{"formula": "clean Cu(111)", "case": "reaction Hf(NEtMe)4 → Hf(NEtMe)3* + NEtMe* (Hf(NEtMe)4 = tetrakis(ethylmethylamido)hafnium) at a full inhibitor layer of butanethiol (bound by BuSH → C4H9S* + ½ H2; 6.1 per nm²), less one molecule per cell,, 1.48 nm² slab cell, gas phase at 10 Pa", "xc": "transition-state theory on optB88-vdW//r2SCAN+rVV10", "remark": "not checked against measurements; a surface atom is drawn up, over an unknown barrier; from a constrained structure, not a true saddle; the final products' energy is unknown; with estimated vibrations", "lg(r_net / s⁻¹) per site, competing pathways excluded, T = 150 °C": -35.7, "lg(r_net / s⁻¹) per site, competing pathways excluded, T = 250 °C": -30.0, "lg(r_net / s⁻¹) per site, competing pathways excluded, T = 350 °C": -26.1}